First-principles data

The (110) surface of cubic FeMn2Ge [#216] (4.0 Å film) was studied in LDA+SOC, where its magnetic moment equals 2.03 μB per atom.
tetragonal Ni2CoFe2Mn [#99] was studied in HSE06, where its magnetic moment equals 2.12 μB per atom.
Within HSE06, the (110) surface of MnCo2Ga8 [Cmmm] (12.8 Å film) is found to have a magnetic moment of 0.44 μB per atom.
Within HSE06, the (100) surface of tetragonal FeMnYGe2 [#119] (7.8 Å film) is found to have a magnetic moment of 1.31 μB per atom.